Simulation summary

gas-phase reaction WCl5(OiPr) → WCl4(OiPr) + Cl by r2SCAN-D4//PBE0-D3(BJ) => bond dissociation enthalpy at 298 K 256.3 kJ/mol
gas-phase reaction CoEt(CO)4 → CoEt(CO)3 + CO by ωB97M-V//PBE0-D3(BJ) in PySCF (remark: this method missed its lab check) => bond dissociation enthalpy at 298 K 79.4 kJ/mol
gas-phase reaction ZrCpH3 → ZrCpH2 + H by ωB97M(2)//PBE0-D3(BJ) (remark: not checked against measurements) => bond dissociation enthalpy at 298 K 306.5 kJ/mol
gas-phase reaction B(NMe2)(OH)2 → B(OH)2 + NMe2 by ωB97M(2)//PBE0-D3(BJ) (remark: not checked against measurements) => bond dissociation enthalpy at 298 K 492.1 kJ/mol
gas-phase reaction MoCl3(NMe2)2 → MoCl2(NMe2)2 + Cl by CCSD(T)//PBE0-D3(BJ) (remark: a ground state's spin is unsure) => bond dissociation enthalpy at 298 K 275.7 kJ/mol
gas-phase reaction NCl → N + Cl by ωB97M(2)//PBE0-D3(BJ) (remark: not checked against measurements) => bond dissociation enthalpy at 298 K 259.3 kJ/mol
gas-phase reaction PtMe2(PMe3)2 → PtMe2(PMe3) + PMe3 by CCSD(T)//PBE0-D3(BJ) (remark: not checked against measurements) => bond dissociation enthalpy at 298 K 187.6 kJ/mol
the gas-phase reaction TiCp(OEt)3 → TiCp(OEt)2 + OEt by ωB97M-V//PBE0-D3(BJ) (remark: not checked against measurements; unsure, as CCSD(T) disagrees) => bond dissociation enthalpy at 298 K 330.8 kJ/mol, reaction Gibbs energy, ΔrG, at T = 298 K and p = 1 bar 268 kJ/mol, reaction Gibbs energy, ΔrG, at T = 500 K and p = 1 bar 224 kJ/mol, reaction Gibbs energy, ΔrG, at T = 700 K and p = 1 bar 181 kJ/mol
gas-phase reaction HfCl(OH)3 → Hf(OH)3 + Cl by PBE0-D3(BJ) (remark: not checked against measurements) => bond dissociation enthalpy at 298 K 508.8 kJ/mol, reaction entropy at 298 K and 1 bar 126 J/(mol K)
the gas-phase reaction ZrCl2(NMe2)2 → ZrCl2(NMe2) + NMe2 by PBE0-D3(BJ) (remark: not checked against measurements) => bond dissociation enthalpy at 298 K 359.2 kJ/mol, reaction entropy at 298 K and 1 bar 180 J/(mol K)
gas-phase reaction ZrCl3(OMe) → ZrCl2(OMe) + Cl by r2SCAN-D4//PBE0-D3(BJ) (remark: not checked against measurements) => bond dissociation enthalpy at 298 K 488.9 kJ/mol
gas-phase reaction Sb(OtBu)3 → Sb(OtBu)2 + OtBu by r2SCAN-D4//PBE0-D3(BJ) (remark: not checked against measurements) => bond dissociation enthalpy at 298 K 303.5 kJ/mol
gas-phase reaction BMe3(PMe3) → BMe3 + PMe3 by r2SCAN-D4//PBE0-D3(BJ) (remark: this method missed its lab check) => bond dissociation enthalpy at 298 K 76.3 kJ/mol
gas-phase reaction MoFCl5 → MoCl5 + F by CCSD(T)//PBE0-D3(BJ) => bond dissociation enthalpy at 298 K 259.0 kJ/mol
gas-phase reaction SiCl3(NC4H8) → SiCl3 + NC4H8, NC4H8: pyrrolidino by ωB97M-V//PBE0-D3(BJ) (remark: not checked against measurements) => bond dissociation enthalpy at 298 K 407.8 kJ/mol, reaction Gibbs energy, ΔrG, at T = 298 K and p = 1 bar 354 kJ/mol, reaction Gibbs energy, ΔrG, at T = 500 K and p = 1 bar 315 kJ/mol, reaction Gibbs energy, ΔrG, at T = 700 K and p = 1 bar 275 kJ/mol
gas-phase reaction NbBr4 → NbBr3 + Br by CCSD(T)//PBE0-D3(BJ) (remark: not checked against measurements) => bond dissociation enthalpy at 298 K 336.5 kJ/mol